PBEsol gives SnSi3C4 (Pmm2, No. 25) an a-axis lattice constant of 3.191 Å, a lattice constant b of 6.416 Å, a c lattice constant of 4.527 Å, a volumetric mass density of 4.497 g/cm³ and a nearest-neighbor distance averaged over all atoms of 1.919 Å.